{"formula": "Si on C's site near the interface of SiO2 on the polar faces of 4H-SiC (model 3)", "case": "5.8 Å into the 4H-SiC from interface 2, the C face, (000-1), of 4H-SiC against SiO2, at a site bonded to 4 Si", "xc": "TASK", "remark": "one site in one model; the same calculation in HSE06 missed its lab check", "Fermi level above the 4H-SiC VBM at which charge states +1 and 0 have equal formation energy [eV]": 0.12}